Simulation summary

crystal & space group & functional & electrons per atom (filled shells, Zr 4d) & band centre from the Fermi level (filled shells, Zr 4d) [eV] & electrons per atom (filled shells, In 5s) & band centre from the Fermi level (filled shells, In 5s) [eV] & electrons per atom (filled shells, In 5p) & band centre from the Fermi level (filled shells, In 5p) [eV] \\
\hline
Zr5In2Ge2 & Cmce & r²SCAN & 3.1 & -1.74 & 1.2 & -5.77 & 2.3 & -1.93 \\